First-principles data

- Li2HfBr6 [P-31c]: r2SCAN+rVV10 mean Bader basin volume (Li) 3.8 Å³, mean Bader basin volume (Hf) 12.4 Å³, mean Bader basin volume (Br) 36.2 Å³
- AgGa3Al6 [#36]: r2SCAN mean Bader basin volume (Ag) 24.4 Å³, mean Bader basin volume (Ga) 22.0 Å³, mean Bader basin volume (Al) 14.3 Å³
- L12 Hf3Al: r2SCAN mean Bader basin volume (Hf) 19.7 Å³, mean Bader basin volume (Al) 21.4 Å³
- PdCuAg2 [#216]: r2SCAN mean Bader basin volume (Pd) 17.0 Å³, mean Bader basin volume (Cu) 12.6 Å³, mean Bader basin volume (Ag) 15.8 Å³
- NiPd9Cu2 [#123]: r2SCAN mean Bader basin volume (Ni) 11.0 Å³, mean Bader basin volume (Pd) 15.1 Å³, mean Bader basin volume (Cu) 11.2 Å³
- CaWB4 [#55]: r2SCAN mean Bader basin volume (Ca) 10.9 Å³, mean Bader basin volume (W) 13.6 Å³, mean Bader basin volume (B) 9.7 Å³
- La2FeGe2 [#12]: r2SCAN mean Bader basin volume (La) 24.8 Å³, mean Bader basin volume (Fe) 16.4 Å³, mean Bader basin volume (Ge) 26.7 Å³
- Ca5Pd2Ga [#140]: r2SCAN mean Bader basin volume (Ca) 16.8 Å³, mean Bader basin volume (Pd) 37.1 Å³, mean Bader basin volume (Ga) 58.2 Å³
- LaYS2 [#160]: r2SCAN mean Bader basin volume (La) 24.8 Å³, mean Bader basin volume (Y) 15.2 Å³, mean Bader basin volume (S) 27.4 Å³
- MgAu6Zn2 [#164]: r2SCAN mean Bader basin volume (Mg) 5.3 Å³, mean Bader basin volume (Au) 20.2 Å³, mean Bader basin volume (Zn) 11.8 Å³
- Rb2GeTeSe2 [C2/m]: r2SCAN+rVV10 mean Bader basin volume (Rb) 30.0 Å³, mean Bader basin volume (Ge) 17.4 Å³, mean Bader basin volume (Te) 53.0 Å³, mean Bader basin volume (Se) 41.7 Å³
- KNa2AuO2 [#58]: r2SCAN mean Bader basin volume (K) 19.9 Å³, mean Bader basin volume (Na) 9.2 Å³, mean Bader basin volume (Au) 31.6 Å³, mean Bader basin volume (O) 18.6 Å³
- Zr2Ir9Zn [#123]: r2SCAN mean Bader basin volume (Zr) 10.8 Å³, mean Bader basin volume (Ir) 16.6 Å³, mean Bader basin volume (Zn) 9.4 Å³
- Ti2NbN3 [Immm]: r2SCAN mean Bader basin volume (Ti) 7.8 Å³, mean Bader basin volume (Nb) 10.8 Å³, mean Bader basin volume (N) 11.0 Å³
- Ca2BeN2 [#139]: r2SCAN mean Bader basin volume (Ca) 12.9 Å³, mean Bader basin volume (Be) 2.6 Å³, mean Bader basin volume (N) 22.0 Å³
- Hf5Ge3P [#193]: r2SCAN mean Bader basin volume (Hf) 14.9 Å³, mean Bader basin volume (Ge) 23.0 Å³, mean Bader basin volume (P) 18.6 Å³
- BaRuRhGe2 [#119]: r2SCAN mean Bader basin volume (Ba) 25.7 Å³, mean Bader basin volume (Ru) 19.9 Å³, mean Bader basin volume (Rh) 20.0 Å³, mean Bader basin volume (Ge) 20.1 Å³
- NiRuAs [P21/m]: r2SCAN mean Bader basin volume (Ni) 10.2 Å³, mean Bader basin volume (Ru) 14.9 Å³, mean Bader basin volume (As) 13.6 Å³
- HfTiMnIn [#99]: r2SCAN mean Bader basin volume (Hf) 17.5 Å³, mean Bader basin volume (Ti) 12.2 Å³, mean Bader basin volume (Mn) 17.9 Å³, mean Bader basin volume (In) 24.9 Å³
- Ti3Pd6Sn [#2]: r2SCAN mean Bader basin volume (Ti) 10.4 Å³, mean Bader basin volume (Pd) 18.0 Å³, mean Bader basin volume (Sn) 17.4 Å³
- KSn2P2 [#166]: r2SCAN+rVV10 mean Bader basin volume (K) 21.3 Å³, mean Bader basin volume (Sn) 23.7 Å³, mean Bader basin volume (P) 30.6 Å³
- Sc4FeSe [#62]: r2SCAN mean Bader basin volume (Sc) 14.0 Å³, mean Bader basin volume (Fe) 34.9 Å³, mean Bader basin volume (Se) 31.4 Å³
- Ca5Bi2As2 [#64]: r2SCAN+rVV10 mean Bader basin volume (Ca) 15.0 Å³, mean Bader basin volume (Bi) 52.8 Å³, mean Bader basin volume (As) 39.1 Å³
- La3Ir2Si4 [#12]: r2SCAN mean Bader basin volume (La) 22.1 Å³, mean Bader basin volume (Ir) 24.9 Å³, mean Bader basin volume (Si) 18.8 Å³
- BaZnSbF [#129]: r2SCAN mean Bader basin volume (Ba) 25.7 Å³, mean Bader basin volume (Zn) 17.1 Å³, mean Bader basin volume (Sb) 38.7 Å³, mean Bader basin volume (F) 15.3 Å³
- CrMoSiO6 [#102]: r2SCAN+U mean Bader basin volume (Cr) 7.5 Å³, mean Bader basin volume (Mo) 9.2 Å³, mean Bader basin volume (Si) 2.6 Å³, mean Bader basin volume (O) 11.1 Å³
- KBSe4 [#15]: r2SCAN+rVV10 mean Bader basin volume (K) 22.6 Å³, mean Bader basin volume (B) 6.3 Å³, mean Bader basin volume (Se) 33.1 Å³
- Rb2TlAg2Br7 [#139]: r2SCAN+rVV10 mean Bader basin volume (Rb) 29.7 Å³, mean Bader basin volume (Tl) 32.0 Å³, mean Bader basin volume (Ag) 16.5 Å³, mean Bader basin volume (Br) 35.8 Å³
- YSc14Zr [P4/mmm]: r2SCAN mean Bader basin volume (Y) 25.7 Å³, mean Bader basin volume (Sc) 22.6 Å³, mean Bader basin volume (Zr) 49.8 Å³
- SrPd2Au10 [#69]: r2SCAN mean Bader basin volume (Sr) 17.8 Å³, mean Bader basin volume (Pd) 15.9 Å³, mean Bader basin volume (Au) 19.6 Å³
- NiFe(PO4)2 [#11]: r2SCAN+U mean Bader basin volume (Ni) 8.2 Å³, mean Bader basin volume (Fe) 7.7 Å³, mean Bader basin volume (P) 2.8 Å³, mean Bader basin volume (O) 13.8 Å³
- ordered K0.4Li0.6F [#38]: r2SCAN mean Bader basin volume (K) 18.4 Å³, mean Bader basin volume (Li) 3.1 Å³, mean Bader basin volume (F) 16.6 Å³